We ran DFT-r2SCAN on Pb-doped Ge (Fd-3m, 3.4×10²⁰ cm⁻³, 0.781 at.% substitutional Pb) (neutral dopants arranged periodically, cell fixed to the undoped r2SCAN cell) (remark: not checked against measurements) and found that its calculated shift in band-gap energy when only the dopants' lattice strain is included is -0.018 eV.
We ran DFT-r2SCAN on Al-doped diamond (Fd-3m) with [Al] = 2.8×10²¹ cm⁻³ (1.56 at.% on C sites) (neutral dopants arranged periodically, cell fixed to the undoped r2SCAN cell) (remark: not checked against measurements) and found that its calculated shift in band-gap energy when only the dopants' lattice strain is included is -0.065 eV.
We ran DFT-r2SCAN on GaSb:Al (F-43m, N_Al = 5.5×10²⁰ cm⁻³, 3.12% of Ga sites) (ordered neutral dopants, lattice constants fixed at pristine r2SCAN+rVV10 values) (remark: not checked against measurements) and found that its calculated shift in band-gap energy when only the dopants' lattice strain is included is -0.006 eV.
We ran DFT-r2SCAN on cubic BN (F-43m) with Ge on 6.25% of the N sites (5.3×10²¹ cm⁻³) (periodic array of neutral dopants, at the undoped r2SCAN lattice, site symmetry -43m) (remark: not checked against measurements; another form is close in energy, and other methods may prefer it) and found that its calculated shift in band-gap energy when only the dopants' lattice strain is included is -0.095 eV.